Computed values

GAM gives intermetallic Lu4FeCd3 (#123) a volume of 24 Å³ per atom.

DFT (r2SCAN) predicts that 21H-SiC (#156) ((0001) in-plane biaxial strain of -3%) has an energy relative to the unstrained cell of 38.77 meV/atom and a mean in-plane stress, positive in tension of -21.22 GPa.